LaTeSe2O (P4/nmm) / mBEEF (remark: doubtful: it includes the strain energy of another functional's geometry) / formation energy per atom: -1.71 eV/atom
MgSiSbAs (I212121) / r²SCAN / formation energy per atom: -0.24 eV/atom